Formula; Symmetry; Functional; Remark; Highest optical phonon frequency at Γ [cm-1]
TiNiB4; Cmmm; DFT-PBEsol; without LO-TO splitting; 1074